RPBE gives interstitial C at the Σ9 (114)[1-10] symmetric tilt grain boundary in bcc Mo (one C atom per 0.21 nm² of boundary, pulled along its normal at 0 K with the lateral lattice held, 36-site bicrystal 4.5 Å across at its narrowest with boundaries 14 Å apart, strain counted from the clean bicrystal's length, tension positive) (remark: not fully relaxed) a normal stress (at 18.75% strain) of 22.8 GPa, a normal stress (at 19.5% strain) of 21.8 GPa and a normal stress (at 21% strain) of 23.2 GPa.
DFT (r2SCAN) predicts that the Σ3 (111)[1-10] symmetric tilt grain boundary in fcc Cu (pulled along its normal at 0 K with the lateral lattice held, 12-site bicrystal 2.5 Å across at its narrowest with boundaries 12 Å apart, 450 eV cutoff, strain counted from the clean bicrystal's length, tension positive) has a normal stress (at 0% strain) of -1.2 GPa, a normal stress (at 3% strain) of 7.1 GPa, a normal stress (at 6% strain) of 13.2 GPa, a normal stress (at 9% strain) of 17.5 GPa, a normal stress (at 12% strain) of 20.6 GPa and a normal stress (at 15% strain) of 22.9 GPa.
DFT (PBEsol) predicts that the Σ7 (321)[-111] symmetric tilt grain boundary in bcc W (pulled along its normal at 0 K with the lateral lattice held, 60-site bicrystal 5.5 Å across at its narrowest with boundaries 13 Å apart, 520 eV cutoff, strain counted from the clean bicrystal's length, tension positive) (remark: not fully relaxed) has a normal stress (at 12% strain) of 16.9 GPa.